According to r2SCAN, Al2Pd8Ti (space group C2/m, No. 12) has an energy of formation of -0.65 eV/atom. At the r2SCAN level, Al4PtPd3Y2 (space group P-4m2, No. 115) shows a bulk modulus of 118 GPa. According to HSE06, C22H30CuN4O14S2 (space group P-1, No. 2) has a computed band gap of 4.09 eV. At the r2SCAN level, AlCoNi2 (space group F-43m, No. 216) shows an interband ε2 (0.5 eV) of 15, an interband ε2 (0.75 eV) of 8.4, an interband ε2 (1 eV) of 16, an interband ε2 (1.25 eV) of 17, an interband ε2 (1.5 eV) of 21 and an interband ε2 (2 eV) of 14. At the r2SCAN+U level, PuPaO4 (space group R-3m, No. 166) shows a sizes of spin moments (with spin-orbit coupling, Pu) of 4.27 μB. According to r2SCAN+rVV10, NpBaK2Te4 (space group P2/m, No. 10) has a nearest neighbours (Np–Te) of 3.04 Å, a nearest neighbours (Ba–Te) of 3.41 Å and a nearest neighbours (K–Te) of 3.43 Å. According to r2SCAN, PdIrSrGe2 (space group P4/nmm, No. 129) has a nearest neighbours (Ir–Ge) of 2.44 Å, a nearest neighbours (Pd–Ge) of 2.55 Å and a nearest neighbours (Sr–Ge) of 3.29 Å. At the r2SCAN level, ordered YGa0.75Al0.25 (space group Pmm2, No. 25) shows a magnetisation of 0.061 T and a spin polarisation at Fermi level of 36 %. At the r2SCAN level, Al4Ag2La3 (space group C2/m, No. 12) shows an elastic constant (C11) of 113 GPa, an elastic constant (C12) of 43.1 GPa, an elastic constant (C13) of 30.5 GPa, an elastic constant (C22) of 129 GPa, an elastic constant (C23) of 40.7 GPa and an elastic constant (C33) of 109 GPa. At the r2SCAN+rVV10 level, ordered Ba0.5Sr0.5Sb (space group P-62m, No. 189) shows a bulk modulus of 34 GPa. According to r2SCAN, YSrBaSbO6 (space group F-43m, No. 216) has a nearest neighbours (Sb–O) of 1.98 Å, a nearest neighbours (Y–O) of 2.21 Å, a nearest neighbours (Ba–O) of 2.96 Å and a nearest neighbours (Sr–O) of 2.96 Å. According to HSE06, Cr2SeSCl2 (space group Pmm2, No. 25) has a computed band gap of 1.36 eV. According to r2SCAN+rVV10, Fe3Ba4Se10 (space group P21/c, No. 14) has an elastic constant (C46) of 0.0 GPa. According to r2SCAN+U, PdNi2F6 (space group P-31m, No. 162) has a mean electron mass of 3.30 m_e. According to r2SCAN+U+rVV10, VPb2CsBr8 (space group P-1, No. 2) has a net moment of 0.00 μB/atom. According to r2SCAN+U, CeCaNaBr6 (space group P-31c, No. 163) has a quadrupole coupling size (Ca) of 0.284 MHz, a highest NQR line (Ca) of 0.061 MHz, a field gradient Vzz (Br) of -9.34 ×10²¹ V/m², a field gradient's asymmetry (Br) of 0.38, a quadrupole coupling size (Br) of 69.8 MHz and a highest NQR line (Br) of 35.7 MHz.